DFT results

At the CCSD(T)//ωB97X-D3(BJ) level, the gas-phase dissociation BH2I → BHI + H (remark: not checked against measurements) shows a bond dissociation energy at 0 K of 4.39 eV.